Computed values

When a Ga atom (bonded to 4 O; 3.23 Å from the defect) at interstitial H (charge -1; as H on metal; nearest metals Zn at 1.7 Å, Ga at 1.7 Å, Zn at 2.7 Å, Ga at 3.2 Å and Ga at 3.2 Å) in InGaZnO4 in the amorphous state is calculated with LAK on r2SCAN geometries (remark: such values missed their lab check; a learned potential made the glass; usually not the lowest form at this charge; the sign means little, as η is near 1), the ⁷¹Ga quadrupolar coupling constant C_Q is 11.0 MHz.